Computed values

According to a mean-field microkinetic model on RPBE//rev-vdW-DF2 (worse than guessing on published processes), thermal ALD of Ir on the Ir(111) surface from alternating pulses of IrH(PF3)4 and 1,3-cyclohexadiene (CHD) (doses: 10 Pa for 2 s then 100 Pa for 10 s, with 5 s purges, chd: 1,3-cyclohexadiene) (remark: this model missed its lab check; no growth of Ir; that may be false, as this functional puts deposition too far uphill) has a net per-cycle Ir growth at 100 °C of 0.00 atoms/nm², a net per-cycle Ir growth at 200 °C of 0.00 atoms/nm², a net per-cycle Ir growth at 300 °C of 0.00 atoms/nm² and a net per-cycle Ir growth at 400 °C of 0.00 atoms/nm². At the a mean-field microkinetic model on optB88-vdW//rev-vdW-DF2 (worse than guessing on published processes) level, IrSi deposition on the Si-terminated (011) face of IrSi (indexed with b < a < c) by thermal ALD with successive exposures to Ir(CH2CHCH2)(CO)3 and Si2H6 (doses: 10 Pa for 2 s then 100 Pa for 10 s, with 5 s purges) (remark: this model missed its lab check; growth from the precursor alone may be false; the model has no sink for the precursor's carbon, so any that stays limits growth; no growth of IrSi, with solid SiC favoured; that may be false, as this functional puts deposition too far uphill) shows a net per-cycle Ir growth at 100 °C of 0.00 atoms/nm² and a net per-cycle Si growth at 100 °C of 0.00 atoms/nm².